Computed values

compound  case  theory  remark  thermochemical threshold at 0 K [eV]
gas-phase dissociative ionization e⁻ + c-C4HF7 → c-C4F7 + H⁺ + 2 e⁻  parent molecule: heptafluorocyclobutane  ωB97M-V//ωB97X-D3(BJ)  -  17.65
gas-phase dissociative ionization e⁻ + GaMe3(PMe3) → GaMe3⁺ + PMe3 + 2 e⁻  -  ωB97M-V//ωB97X-D3(BJ)  not checked against measurements  9.29
the gas-phase dissociative electron attachment e⁻ + TeO2Br2 → TeOBr2 + O⁻  -  r2SCAN-D4//ωB97X-D3(BJ)  not checked against measurements  0.67
gas-phase ion-pair formation e⁻ + Ir(OMe)3 → Ir(OMe)2⁻ + OCH3⁺ (rearranged) + e⁻  -  CCSD(T)//ωB97X-D3(BJ)  not checked against measurements  8.24
gas-phase dissociative electron attachment e⁻ + MoCl4(NEtMe) → MoCl4⁻ + NEtMe  -  B2GP-PLYP-D3(BJ)//ωB97X-D3(BJ)  not checked against measurements  -0.55
gas-phase electron-impact dissociative ionization e + NiClBr → NiCl⁺ + Br + 2e  -  B2GP-PLYP-D3(BJ)//ωB97X-D3(BJ)  not checked against measurements  12.43
dissociative attachment process e + IF3 → F⁻ + IF2 in the gas phase  -  B2GP-PLYP-D3(BJ)//ωB97X-D3(BJ)  not checked against measurements  -0.46
gas-phase ion-pair formation e⁻ + TiCp → Ti⁺ + Cp⁻ + e⁻  -  r2SCAN-D4//ωB97X-D3(BJ)  not checked against measurements; a ground state's spin is unsure  8.50
F atom elimination from IrF3Cl upon gas-phase electron capture to leave the IrF2Cl⁻ anion  -  PBE0-D3(BJ)//ωB97X-D3(BJ)  not checked against measurements; a ground state's spin is unsure  0.51
the gas-phase dissociative electron attachment e⁻ + Mn(OH)2 → Mn(OH)⁻ + OH  -  ωB97M-V//ωB97X-D3(BJ)  not checked against measurements  3.29
gas-phase dissociative ionization e⁻ + SiMe2(NEtMe) → SiMe2⁺ + NEtMe + 2 e⁻  -  r2SCAN-D4//ωB97X-D3(BJ)  not checked against measurements  10.43
gas-phase dissociative ionization e⁻ + SeH(NEtMe) → SeH + NEtMe⁺ (rearranged) + 2 e⁻  -  CCSD(T)//ωB97X-D3(BJ)  not checked against measurements  7.26
the gas-phase dissociative ionization e⁻ + AsH2(OEt) → AsH(OEt) + H⁺ + 2 e⁻  -  ωB97M-V//ωB97X-D3(BJ)  not checked against measurements  16.41
the gas-phase dissociative ionization e⁻ + WO2Me → WO2 + CH3⁺ + 2 e⁻  -  r2SCAN-D4//ωB97X-D3(BJ)  not checked against measurements  13.49
gas-phase electron-impact dissociative ionization e + SnFI3 → SnFI2⁺ + I + 2e  -  r2SCAN-D4//ωB97X-D3(BJ)  not checked against measurements  10.51
electron-induced heterolytic cleavage SO2H2 → HSO2⁺ + H⁻ with isomerization of the cation in the gas phase  -  r2SCAN-D4//ωB97X-D3(BJ)  not checked against measurements  10.27
the gas-phase dissociative electron attachment e⁻ + AsH(iPr) → As(iPr) + H⁻  -  B2GP-PLYP-D3(BJ)//ωB97X-D3(BJ)  not checked against measurements  2.33
H atom elimination from SiHF2I upon gas-phase electron capture to leave the SiF2I⁻ anion  -  PBE0-D3(BJ)//ωB97X-D3(BJ)  not checked against measurements  0.98
gas-phase ion-pair formation e⁻ + InMe2Ph → InMe2⁺ + Ph⁻ + e⁻  -  r2SCAN-D4//ωB97X-D3(BJ)  not checked against measurements  7.91
the gas-phase ion-pair formation e⁻ + CrO2F → CrO2⁺ + F⁻ + e⁻  -  r2SCAN-D4//ωB97X-D3(BJ)  not checked against measurements; the double hybrid and the other functionals disagree  11.59
the gas-phase dissociative electron attachment e⁻ + CuCl2 → CuCl + Cl⁻  -  r2SCAN-D4//ωB97X-D3(BJ)  not checked against measurements; the double hybrid and the other functionals disagree  -0.37
gas-phase dissociative electron attachment e⁻ + ZnMe → Zn + CH3⁻  -  PBE0-D3(BJ)//ωB97X-D3(BJ)  not checked against measurements  0.77
gas-phase ion-pair formation e⁻ + GeH2MeCl → GeH2Cl⁻ + CH3⁺ + e⁻  -  ωB97M-V//ωB97X-D3(BJ)  not checked against measurements  10.77
gas-phase ion-pair formation e⁻ + nBuNH2 → CH3CH2CH2CHNH2⁺ + H⁻ + e⁻  parent molecule: butylamine  r2SCAN-D4//ωB97X-D3(BJ)  not checked against measurements  8.57